Compound; Symmetry; System; Theory; Remark; Result
SiBr4; I-43m, No. 217; external pressure of 2 GPa; DFT (LDA); -; computed energy band gap 3.70 eV
FrAuCu2S2; C2/m; -; DFT (PBEsol); -; elastic Debye temperature θ_D 130.2 K
wolframite InTaO4; P2/c; +1% biaxial strain in the (010) plane; CHGNet 0.3.0+D3(BJ) (machine-learned potential); -; "energy relative to the unstrained structure 1.500 meV per atom; ⟨σ_∥⟩ (tension positive) 1.949 GPa"
Al2GaP2As; I4mm; +1.5% biaxial strain in the (110) plane; DFT (r2SCAN); -; V/N 17.3 A^3/atom
Si5CSn4; R3m, No. 160; ε_biax = -1% in the (11-20) plane; PET-OMAD-S (machine-learned potential); -; "energy relative to the unstrained structure 1.904 meV per atom; ⟨σ_∥⟩ (tension positive) -1.360 GPa"
Ru7Ir; P4/mmm, No. 123; -; PBEsol+DMFT; -; "largest paramagnetic-state d-shell local moment at long times 0.537 μ_B; maximum short-time (τ = 0) d-shell moment 1.651 μ_B; quasiparticle mass renormalization 1.727"
H2CoO2; -; 2D form, 120° spin configuration; DFT (PBEsol); doubtful; relative energy vs. the run started with all spins parallel 56.64 meV per Co atom
Co7Ni; Fm-3m, No. 225; -; DFT (PBEsol); -; formation energy per atom 0.01 eV per atom